Computed values

crystal & system & method & remark & Cl–Zr interatomic distance in the final state for the intended bonding pair [Å] \\
\hline
clean (-111) facet of m-ZrO$_2$ & ligand transfer O* + SOCl2 → O-SOCl* + Cl*, which hands Cl to a top Zr atom (originally bonded to 6 O), 1.33 nm² surface cell & r2SCAN+rVV10 & the ligand ends on another atom & 3.14 \\